Calculated properties

tau7-Al<sub>3</sub>Fe<sub>2</sub>Si<sub>3</sub>(001) (terminated by half a plane of Si, with Si beneath) was studied in r2SCAN meta-GGA, where its workfunction equals 4.52 eV.

Within r2SCAN meta-GGA, SnAu(001) (space group No. 62) (SnAu-terminated, with SnAu beneath) is found to have a workfunction of 4.36 eV.